DFT results

ScPtAuAl (#216) was studied in DFT-HSE06, where its lowest zone-center optical phonon frequency (negative if imaginary) equals 46.96 cm⁻¹.

Within PET-OMat-S (machine-learned potential), ZrNbGa4 (#191) is found to have a lowest zone-center optical phonon frequency (negative if imaginary) of 62.36 cm⁻¹.

Within MACE-MPA-0 (machine-learned potential), Cd2PbS3 (#164) is found to have a lowest zone-center optical phonon frequency (negative if imaginary) of 35.19 cm⁻¹.

Within DFT-PBEsol, Fe2Co3PdNi2 (#65) is found to have a lowest zone-center optical phonon frequency (negative if imaginary) of 137.7 cm⁻¹.

Within DFT-HSE06, MgZrIn (#129) is found to have a lowest zone-center optical phonon frequency (negative if imaginary) of 50.60 cm⁻¹.

CdSbO2Cl (#12) was studied in MACE-MPA-0 (machine-learned potential), where its lowest zone-center optical phonon frequency (negative if imaginary) equals 23.58 cm⁻¹.

Within DFT-PBEsol, ordered Mg0.25Zn0.75O (#6) (+1.5% strain applied along the [001] axis) is found to have a lowest zone-center optical phonon frequency (negative if imaginary) of 87.73 cm⁻¹.

Within DFT-r2SCAN, UWN4 (#123) (+0.5% (001) biaxial strain) is found to have a lowest zone-center optical phonon frequency (negative if imaginary) of -459.4 cm⁻¹.

Within rigid-ion Morse (force field), Zn6TiO8 (#225) is found to have a lowest zone-center optical phonon frequency (negative if imaginary) of 94.16 cm⁻¹.

Mg4CoCu3 (#123) was studied in DFT-HSE06, where its lowest zone-center optical phonon frequency (negative if imaginary) equals 63.17 cm⁻¹.

IrRh6Cd (P4/mmm) was studied in DFT-HSE06, where its lowest zone-center optical phonon frequency (negative if imaginary) equals 111.2 cm⁻¹.

CClN (Pmmn) (at 1.5 GPa) was studied in r²SCAN+D3(BJ), where its lowest zone-center optical phonon frequency (negative if imaginary) equals 84.70 cm⁻¹.

Within SevenNet-l3i5 (machine-learned potential), ordered Fe5Sn0.5Si0.5 (#12) is found to have a lowest zone-center optical phonon frequency (negative if imaginary) of -36.73 cm⁻¹.

C22H4F8O2 (#2) (under 4 GPa) was studied in PET-MAD-S 1.6+D3(BJ) (machine-learned potential), where its lowest zone-center optical phonon frequency (negative if imaginary) equals 56.54 cm⁻¹.

Within DFT-r2SCAN, CaYPTe (R3m) is found to have a lowest zone-center optical phonon frequency (negative if imaginary) of 110.4 cm⁻¹.

Within DFT-HSE06, KP6 (Pm-3m) is found to have a lowest zone-center optical phonon frequency (negative if imaginary) of -50.66 cm⁻¹.